DFT results

RuTeSe in P2$_{1}$3, cubic / an optimally tuned hybrid (PBE-based, with a spin-orbit correction) / excess of the minimum direct energy gap over E$_{g}$ as predicted by the optimally tuned hybrid 0.26 eV